Task: estimate the r2SCAN molecular dynamics result for a lattice Si atom given an initial recoil energy in cubic Si (silicon) (space group No. 227) (struck atom bonded to 4 Si, 14.3 eV transferred, single event, 144 atoms per cell, 0 K, initial momentum along [1 0.47 0.85], 16° off the direction to a bonded atom, Si lying 2.3 Å downrange at a lateral offset of 0.7 Å) (remark: from the last frame, without relaxing).
Answer: number of silicon vacancies remaining 1, total number of atoms left in interstitial, off-lattice or antisite positions 1, N_repl (same-species replacements) 1 and final distance of the primary recoil atom from its original lattice site 0.1 angstrom